* TbMgIn (No. 189): r²SCAN (remark: 4f moments left out) magnetic moment 0.0 μ_B/atom
* Sc4BSe3 (No. 166): r²SCAN shear modulus μ 47 GPa, Young's modulus of elasticity 117 GPa